First-principles data

clean (100)-oriented TiN surface, reaction MoCl5 → MoCl4* + Cl* at a full inhibitor layer of acetone (bound by acetone → C3H5O* + ½ H2; 3.4 per nm²), lateral cell area: 1.78 nm² by optB88-vdW//r2SCAN+rVV10 (remark: not checked against measurements) → reaction energy to the adsorbed products, relative to the separated reactants -3.22 eV